Simulation summary

ordered GaP0.6As0.4 (space group R3m, #160), (11-20)-oriented surface, slab thickness = 3.9 Å
functional: revTPSS
calculated smallest direct gap: 1.963 eV
measured: GaP0.6As0.4 (alloy, F-43m): smallest direct gap 2.16 eV (polycrystal, 1e+17 carriers per cm³, 300 K, electroreflectance)

zinc-blende SiGe (space group F-43m)
functional: HSEsol
calculated smallest direct gap: 2.460 eV

NaI (space group Fm-3m), (110) surface, 9.1 Å film
functional: DFT (PBEsol)
calculated smallest direct gap: 3.305 eV
measured: bulk NaI (rock salt, Fm-3m): band gap 5.9 eV (mostly low-temperature values)

beta-Ga2O3 (space group C2/m), (100) surface, 6.0 Å film
functional: DFT (PBE)
calculated smallest direct gap: 2.287 eV
measured: bulk Ga2O3 (β, C2/m): smallest direct gap 4.9 eV (ARPES)